Simulation summary

We ran HSE06 on a free-standing 2D crystal of WMo2S6 (in-plane strain: +1.5%, biaxial) and found that its IP is 6.3 eV.

We ran PBEsol on a sheet of SnSe and found that its IP is 4.2 eV.

When a sheet of CdSnSeTe is calculated with LDA (remark: doubtful), the IP is 4.7 eV.

When a free-standing 2D crystal of GaB3N2P2 is calculated with LAK (remark: doubtful), the IP is 5.4 eV.

We ran mTASK on a sheet of Ge2Bi2Se5 (-0.5% biaxial strain in its plane) and found that its IP is 5.3 eV.

When a free-standing 2D crystal of BiSbS3 is calculated with r2SCAN+rVV10, the IP is 6.1 eV.

When a free-standing 2D crystal of Hg6TeS3Se2 is calculated with LDA (remark: doubtful), the IP is 5.5 eV.

We ran rSCAN on a free-standing 2D crystal of BiOI (in-plane strain: +2.25%, biaxial) and found that its IP is 6.8 eV.

When a free-standing 2D crystal of HfSnSSe3 is calculated with r2SCAN, the IP is 6.3 eV.

We ran HSE06 on a sheet of Sn2SeTe (-1% biaxial strain in its plane) and found that its IP is 4.3 eV.

When a free-standing 2D crystal of Pb2SeTe is calculated with r2SCAN, the IP is 4.5 eV.

When a free-standing 2D crystal of K2O is calculated with r2SCAN, the IP is 1.7 eV.

When a free-standing 2D crystal of Ge2SSe is calculated with HSE06@PBE, the IP is 4.5 eV.

We ran HSEsol on a sheet of C3NH5I (on the lattice of C3NH5Br) and found that its IP is 7.1 eV.

We ran HSE06 on a free-standing 2D crystal of ZrS2 and found that its IP is 7.1 eV.

We ran PBEsol on a free-standing 2D crystal of Pt2SSe3 (remark: doubtful) and found that its IP is 6.0 eV.

When a free-standing 2D crystal of AsTeCl is calculated with r2SCAN (remark: doubtful), the IP is 5.6 eV.

When a free-standing 2D crystal of NpTeO5 is calculated with PBEsol+U+D3(BJ), the IP is 7.2 eV.

When a free-standing 2D crystal of InSiTe3 (in-plane strain: -3%, biaxial) is calculated with LDA, the IP is 5.0 eV.

When a free-standing 2D crystal of As4S3Te3 (in-plane strain: -1.5%, biaxial) is calculated with PBEsol (remark: doubtful), the IP is 5.8 eV.

We ran HISS on a free-standing 2D crystal of NpSO5 (in-plane strain: +1.2%, biaxial) and found that its IP is 9.0 eV.

We ran PBEsol on a free-standing 2D crystal of ScSbSeTe2 (remark: doubtful) and found that its IP is 5.7 eV.

When a sheet of Ge3TeSeS4 is calculated with HSE06@PBE (remark: doubtful), the IP is 6.1 eV.

When a free-standing 2D crystal of InS is calculated with HSE06@PBE, the IP is 6.8 eV.